Computed values

Within PBE, the (100) surface of CuSeS (Pca21) (6.0 Å film) is found to have a surface energy of 0.17 J/m2.
In the lab, GaP0.6As0.4 (alloy, F-43m) shows a smallest direct gap of 2.16 eV (polycrystal, 1e+17 carriers per cm³, 300 K, electroreflectance). Ga5P3As2 (R3m) was studied in HSE03, where its theoretical smallest direct gap equals 1.584 eV.
Within HSE06, cubic MgZnIn₄S₈ (F4̄3m, no. 216) (remark: doubtful: it includes the strain energy of another functional's geometry) is found to have an energy of mixing from MgIn2S4 and ZnIn2S4 in the Fd-3m structure of 1.554 meV/atom.
Within PET-MAD-S 1.6+D3(BJ) (machine-learned potential), the (001) facet of PbCl2-type ThS₂ (8.6 Å film) is found to have a surface energy of 0.85 J/m2.
Within r2SCAN, the (112̄0) facet of trigonal SrMn₂P₂ (P3̄m1, no. 164) (3.8 Å film) is found to have a work function of 2.92 eV.
Within PBE, a two-dimensional (2D) nanosheet of monoclinic HfZrSe₂Te₂ (P2/m, no. 10) (2 layers) is found to have a density of states within about 0.2 eV of the Fermi level of 0.185 states/eV per atom.
Within r2SCAN, trigonal Ga₃Al₃As₃SbP₂ (P31m, no. 157) is found to have an energy of formation of -0.50 eV/atom.
The (001) facet of monoclinic Sn₂GeSi (C2/m, no. 12) (22.5 Å film, hydrogen-capped) was studied in PBE+D3 (remark: doubtful: it includes the strain energy of another functional's geometry), where its surface energy relative to the bulk and H2 molecules equals 0.828 J/m².
Within PBEsol, a two-dimensional (2D) nanosheet of ZrVS₄ is found to have a lattice constant a of 3.407 Å, a lattice constant b of 5.919 Å, a mean distance to the nearest neighbour of 2.403 Å, a height between the outermost atoms of 2.978 Å and a mean distance from V to its 6 nearest neighbours of 2.381 Å.
Within PET-MAD-S 1.6 (machine-learned potential), a neutral tellurium vacancy defect (Vac_Te) (next to 3 Sb) in trigonal Hg₂Sb₂Te₅ (P3̄m1, no. 164) (36-atom cell, from the pure elements) (remark: doubtful: it includes the strain energy of another functional's geometry) is found to have a defect formation energy of 0.89 eV.
The (100) surface of Zn5S4Te (I-4m2) (5.9 Å film) was studied in HSE06, where its electron affinity equals 3.27 eV.
tetragonal Mo₂Co₂Ni (I4/mmm, no. 139) was studied in PBEsol, where its lattice constant a equals 2.600 Å, its lattice constant c equals 18.25 Å, its density equals 9.920 g/cm³, its mean distance to the nearest neighbour equals 2.496 Å and its shortest distance between two atoms equals 2.436 Å.
Within PBE, the (001) facet of ullmannite-type PdSbTe (6.6 Å film) is found to have an ionization energy of 4.66 eV.
Within PBE, a neutral germanium vacancy defect (Vac_Ge) (next to 1 Ge and 2 P) in orthorhombic NaGe₃P₃ (Pmc2₁, no. 26) (28-atom cell, from the pure elements) (remark: doubtful: the cell, or its vacuum, may be too small for this result) is found to have a defect formation energy of 1.02 eV.
Li2BeSiO4 (C2221) was studied in HSE06, where its theoretical widest gap near the Fermi level equals 7.640 eV and its theoretical gap between filled and empty levels equals 7.640 eV.
Within PBE0, rhombohedral Na₆CuAgO₄ (R3̄, no. 148) is found to have a theoretical band gap of 3.87 eV.